Simulation summary

formula	space group	case	functional	remark	result
chalcopyrite ZnSiN₂	-	+0.5% equibiaxial strain in (001)	PBEsol	-	volume 10 Å³/atom
MgLaGe₂	P4/mmm, tetragonal	cell parameters taken from MgLaSn₂	SCAN	-	density of states within about 0.2 eV of the Fermi level 0.520 states/eV per atom; mean Fermi velocity 7.130 10⁵ m/s
NbCoNiSi2	I-4m2	-	LDA	doubtful: it includes the strain energy of another functional's geometry	energy of formation -0.6 eV/atom
Lu₃Sc₃TaO₁₂	R3, rhombohedral	-	PBEsol	-	volume 12 Å³/atom
NiAlGa	Amm2, orthorhombic	-	r2SCAN	-	density of states within about 0.2 eV of the Fermi level 0.361 states/eV per atom
SrCuH₃	Cmc2₁, orthorhombic	pressure: 2.5 GPa	PBEsol	doubtful	mean electronic relative permittivity 6.802; long-wavelength refractive index (mean over directions) 2.608
TlInCl₃	R3, rhombohedral	biaxially strained by +1.5% in the (0001) plane, cell otherwise fixed	PBEsol	-	mean distance to the nearest neighbour 2.721 Å; shortest distance from Cl to its first shell of neighbours 2.523 Å; longest distance from Cl to its first shell of neighbours 2.568 Å
Sn3Ge2Si7	Cm	-	HSE06	-	computed smallest direct gap 0.471 eV
BaFeRhP₂	I-4m2, tetragonal	uniaxial [001] strain of +0.5%	PET-OMat-S (machine-learned potential)	-	volume 19 Å³/atom
MoRuRhPt	Pmmm	-	PBEsol	-	energy of formation -0.2 eV/atom
Sc₂InS	R3m, rhombohedral	-	r2SCAN	-	density of states within about 0.2 eV of the Fermi level 0.508 states/eV per atom; Drude plasma energy (mean over directions) 3.462 eV; Drude plasma energy (in the basal plane) 3.908 eV; Drude plasma energy (along c) 2.326 eV; resistivity times mean free path, ρλ (mean over directions) 19.84 10⁻¹⁶ Ω m²; resistivity times mean free path, ρλ (in the basal plane) 16.24 10⁻¹⁶ Ω m²
Co₃Zn	P-6m2, hexagonal	-	MACE-MPA-0 (machine-learned potential)	without LO-TO splitting	top optical phonon 255 cm-1
ScGaAlN₃	I4mm, tetragonal	uniaxial [001] strain of +0.8%	vdW-DF-C09	-	computed smallest direct gap 0.786 eV
ZrAgGe₂	P4/nmm, tetragonal	-	PBEsol	doubtful	density of states within about 0.2 eV of the Fermi level 0.443 states/eV per atom
PbSi2Ge3	P3m1	-	PBEsol	-	computed band gap 0.0 eV
Ta₂Pd	I4/mcm, tetragonal	-	r2SCAN	-	volume 17 Å³/atom